PET-OMat-S+D3(BJ) (machine-learned potential) gives MgBaPH (P63mc, #186) (remark: without LO-TO splitting) a top optical phonon of 1141 cm-1.

HISS predicts that YCuS2 (Pnma, #62) has a computed band gap of 2.3 eV.

LDA gives ordered In0.5Al0.5As0.25Sb0.75 (Pmm2, #25) (remark: doubtful: the gap is so narrow that the bands may be crossed or inverted) a computed smallest direct gap of 0.118 eV.

B1WC gives AlInO3 (R-3, #148) a computed band gap of 4.1 eV.